DFT results

formula  symmetry  method  plasma frequency ω<sub>p</sub> [eV]  Fermi velocity v<sub>F</sub> (rms) [×10⁵ m/s]  electrical resistivity times electron MFP [×10⁻¹⁶ Ω m²]  lowest plasma frequency ω<sub>p</sub> [eV]  maximum plasma energy ħω_p [eV]  best-axis ρλ [×10⁻¹⁶ Ω m²]
La<sub>2</sub>AgAu<sub>3</sub>Ge<sub>4</sub>  P-4m2, no. 115  r²SCAN  4.00  6.70  22.1  3.15  4.37  18.5
Ca<sub>2</sub>LaNi<sub>2</sub>  C2/c, no. 15  r²SCAN  2.09  2.51  30.5  1.92  2.20  27.5